RPA@PBEsol predicts that InZr2Ge in P4/mmm (remark: doubtful: it includes the strain energy of another functional's geometry) has a ΔE_f of -0.5 eV atom⁻¹.

WC gives InAlPBi in P3m1 a ΔE_f of -0.1 eV atom⁻¹.

HSE06 gives La6GeAs2 in Amm2 (remark: doubtful: it includes the strain energy of another functional's geometry) a ΔE_f of -1.0 eV atom⁻¹.

HSE06 gives ZnCdMgTe3 in P63mc a ΔE_f of -0.7 eV atom⁻¹.

SCAN gives W2La2C3 in C2/m (remark: doubtful: it includes the strain energy of another functional's geometry) a ΔE_f of -0.2 eV atom⁻¹.

PBEsol predicts that AlTaNi2 in P4/mmm has a ΔE_f of -0.5 eV atom⁻¹.

r2SCAN+D4 gives Ga2S2Te in R-3m (remark: doubtful: it includes the strain energy of another functional's geometry) a ΔE_f of -0.5 eV atom⁻¹.

PBEsol gives AgRbCs2F6 in Fm-3m a ΔE_f of -2.1 eV atom⁻¹.